## Zn2SnO4 (P4122) with a 6.25% Si fraction on the Sn sublattice (7.7×10²⁰ cm⁻³), periodic neutral impurities, r2SCAN lattice of the undoped host, spin-orbit coupling neglected
r²SCAN results
remark: not checked against measurements
computed band gap of the undoped host: 2.006 eV

## GaAs (F-43m) at 6.25% Hg occupancy of the Ga site (1.4×10²¹ Hg atoms per cm³), periodic neutral impurities, r2SCAN lattice of the undoped host, spin-orbit coupling neglected
TASK on r²SCAN geometries results
remark: not checked against measurements
computed band gap of the undoped host: 1.537 eV

## Tl-doped InGaZnO4 (R3m, 25% of Zn sites substituted, 3.1×10²¹ cm⁻³), crystalline, Ga and Zn in distinct layers, ordered neutral dopants, lattice constants fixed at pristine r2SCAN values, SOC neglected
HSE06 on r²SCAN geometries results
remark: not checked against measurements
computed band gap of the undoped host: 2.996 eV

## Si3Ge in the P-4m2 structure with 6.25% substitution of Ge by Se (7.5×10²⁰ cm⁻³), ordered alloy supercell, periodic charge-neutral doping, pristine r2SCAN lattice constants, SOC not included
TASK on r²SCAN geometries results
remark: not checked against measurements
computed band gap of the undoped host: 0.757 eV

## Si3Ge (P-4m2) with Sn on 0.521% of the Si sites (1.9×10²⁰ cm⁻³), ordered alloy, periodic array of neutral dopants, site beside 2 Si and 2 Ge, at the undoped r2SCAN lattice, site symmetry mm2, no spin-orbit coupling
r²SCAN results
remark: not checked against measurements
computed band gap of the undoped host: 0.553 eV

## Ge (Fd-3m) with O on 3.12% of the Ge sites (1.4×10²¹ cm⁻³), periodic array of neutral dopants, at the undoped r2SCAN lattice, site symmetry mm2, no spin-orbit coupling, conduction band edge taken at L
LAK on r²SCAN geometries results
remark: not checked against measurements
computed band gap of the undoped host: 0.754 eV

## Zn2SnO4 (P4122) with 6.25% H substitution for O (3.1×10²¹ cm⁻³), ordered neutral dopant array, site next to 3 zinc and 1 tin atoms, undoped r2SCAN cell, site symmetry 1, no spin-orbit coupling
HSE06 on r²SCAN geometries results
remark: not checked against measurements
computed band gap of the undoped host: 3.228 eV

## Ge-doped InGaZnO4 (R3m, 25% of Zn sites substituted, 3.1×10²¹ cm⁻³), crystalline, Ga and Zn in distinct layers, ordered neutral dopants, lattice constants fixed at pristine r2SCAN values, dopant site symmetry m, SOC neglected
r²SCAN results
remark: not checked against measurements
computed band gap of the undoped host: 1.748 eV

## zinc-blende SiC (3C, F-43m) with 3.12% Se substitution on the Si sublattice (1.5×10²¹ dopants/cm³), regular array of uncharged dopant atoms, r2SCAN-optimized cell of the undoped host, site point group -43m, spin-orbit effects omitted
HSE06 on r²SCAN geometries results
remark: not checked against measurements
computed band gap of the undoped host: 2.223 eV

## Pb-doped InGaZnO4 (R3m, 11.1% of Zn sites substituted, 1.4×10²¹ cm⁻³), crystalline, Ga and Zn in distinct layers, ordered neutral dopants, lattice constants fixed at pristine r2SCAN values, SOC neglected
HSE06 on r²SCAN geometries results
remark: not checked against measurements
computed band gap of the undoped host: 2.995 eV
computed gap between the doped cell's filled and empty bands (at the sampled k-points): 1.740 eV

## Zn2SnO4 (P4122) with 3.12% F substitution for O (1.5×10²¹ cm⁻³), ordered neutral dopant array, site next to 3 zinc and 1 tin atoms, undoped r2SCAN cell, site symmetry 1, no spin-orbit coupling
HSE06 on r²SCAN geometries results
remark: not checked against measurements
computed band gap of the undoped host: 3.226 eV

## Pb-doped β-Ga2O3 (C2/m, 4.17% of Ga sites substituted, 1.6×10²¹ cm⁻³), neutral dopant in a periodic supercell, site coordinated by 6 O, undoped r2SCAN lattice parameters, Cs site symmetry, without SOC
r²SCAN results
remark: not checked against measurements
computed band gap of the undoped host: 2.964 eV